Computed values

[r²SCAN] CaOsO3 (Pnma): mean Bader charge on calcium atoms = 1.60 e, mean Bader charge on osmium atoms = 1.97 e, mean Bader charge on oxygen atoms = -1.19 e
[r²SCAN+rVV10] Cs5NaBr6 (C2/m): mean Bader charge on cesium atoms = 0.83 e, mean Bader charge on sodium atoms = 0.90 e, mean Bader charge on bromine atoms = -0.84 e
[r²SCAN] CaCr6Ge6 (Amm2): mean Bader charge on calcium atoms = 1.34 e, mean Bader charge on chromium atoms = 0.53 e, mean Bader charge on germanium atoms = -0.75 e
[r²SCAN] Sc5MgPd4 (P4/mmm): mean Bader charge on scandium atoms = 1.49 e, mean Bader charge on magnesium atoms = -0.20 e, mean Bader charge on palladium atoms = -1.81 e
[r²SCAN] Mg3Pd7As4 (C2/m): mean Bader charge on magnesium atoms = 1.62 e, mean Bader charge on palladium atoms = -0.55 e, mean Bader charge on arsenic atoms = -0.24 e
[r²SCAN+U] BaMn8O16 (P2/c): mean Bader charge on barium atoms = 1.72 e, mean Bader charge on manganese atoms = 1.98 e, mean Bader charge on oxygen atoms = -1.10 e
[r²SCAN] Ca2AuZn5 (Cmcm): mean Bader charge on calcium atoms = 1.41 e, mean Bader charge on gold atoms = -1.34 e, mean Bader charge on zinc atoms = -0.30 e
[r²SCAN] MgSi2 (R-3m): mean Bader charge on magnesium atoms = 1.60 e, mean Bader charge on silicon atoms = -0.80 e
[r²SCAN+rVV10] RbSbBr6 (C2/c): mean Bader charge on rubidium atoms = 0.88 e, mean Bader charge on antimony atoms = 1.83 e, mean Bader charge on bromine atoms = -0.45 e
[r²SCAN] Ag5Pb2O6 (P-31m): mean Bader charge on silver atoms = 0.51 e, mean Bader charge on lead atoms = 1.96 e, mean Bader charge on oxygen atoms = -1.08 e
[r²SCAN] ZrTi2Al4 (I4/mmm): mean Bader charge on zirconium atoms = 1.27 e, mean Bader charge on titanium atoms = 0.87 e, mean Bader charge on aluminum atoms = -0.75 e
[r²SCAN] MgRh2O4 (Pnma): mean Bader charge on magnesium atoms = 1.77 e, mean Bader charge on rhodium atoms = 1.32 e, mean Bader charge on oxygen atoms = -1.10 e
[r²SCAN+rVV10] C9H11AlO2S (P-1): mean Bader charge on aluminum atoms = 2.46 e, mean Bader charge on hydrogen atoms = 0.03 e, mean Bader charge on carbon atoms = -0.02 e, mean Bader charge on oxygen atoms = -1.38 e, mean Bader charge on sulfur atoms = 0.20 e
[r²SCAN] Zn4MnSe5 (Cm): mean Bader charge on zinc atoms = 0.83 e, mean Bader charge on manganese atoms = 1.13 e, mean Bader charge on selenium atoms = -0.89 e
[r²SCAN+rVV10] K3Tb2ErS6 (C2/m): mean Bader charge on potassium atoms = 0.80 e, mean Bader charge on terbium atoms = 1.96 e, mean Bader charge on erbium atoms = 1.98 e, mean Bader charge on sulfur atoms = -1.38 e
[r²SCAN] Pa2OsSi2 (Immm): mean Bader charge on protactinium atoms = 1.29 e, mean Bader charge on osmium atoms = -1.41 e, mean Bader charge on silicon atoms = -0.59 e